| crystal | functional | remark | result |
|---|---|---|---|
| Ga₂₆Sb₂₀Te₅₄ glass (at.%) | r2SCAN+rVV10 | a learned potential made the glass; this method failed its lab check; its conductivities tend to be low | Allen–Feldman κ at 100 K 0.137 W/m-K; Allen–Feldman κ at 150 K 0.143 W/m-K; Allen–Feldman κ at 200 K 0.145 W/m-K; Allen–Feldman κ at 250 K 0.146 W/m-K; Allen–Feldman κ at 400 K 0.148 W/m-K; Allen–Feldman κ at 500 K 0.148 W/m-K |
| (Al₂O₃)₀.₇₇(MgO)₀.₂₃ glass | r2SCAN+rVV10 | a learned potential made the glass; this method failed its lab check; its conductivities tend to be low | Allen–Feldman κ at 600 K 1.86 W/m-K |
| (Al₂O₃)₀.₃₃₁(Y₂O₃)₀.₁₇₃(HfO₂)₀.₂₈₆(TiO₂)₀.₂₁₁ glass | r2SCAN+rVV10 | a learned potential made the glass; this method failed its lab check; its conductivities tend to be low | Allen–Feldman κ at 100 K 0.420 W/m-K; Allen–Feldman κ at 150 K 0.617 W/m-K; Allen–Feldman κ at 200 K 0.768 W/m-K; Allen–Feldman κ at 250 K 0.880 W/m-K; Allen–Feldman κ at 400 K 1.07 W/m-K; Allen–Feldman κ at 500 K 1.13 W/m-K |
| amorphous As10Se60Te30 | r2SCAN+rVV10 | a learned potential made the glass; this method failed its lab check; its conductivities tend to be low | Allen–Feldman κ at 600 K 0.137 W/m-K |